Calculations on chlorine at the coincidence-lattice interface between Ru(0001) and the O-terminated (0001) face of α-quartz SiO2 (most stable site, one solute atom per 0.82 nm², matched at 13:4 surface cells, rotated by 13.9°, SiO2 strained by -0.9% and -0.9%) with r²SCAN (remark: an idealized interface, with no sites tried inside the SiO2; a lower, rearranged form isn't counted) yield a shortest Cl-Ru distance from the solute of 2.31 Å, a shortest Cl-O distance from the solute of 2.60 Å, a shortest Cl-Si distance from the solute of 2.91 Å, a Bader charge of the Cl solute of -0.40 e and a Voronoi volume of the Cl solute of 16.9 Å³.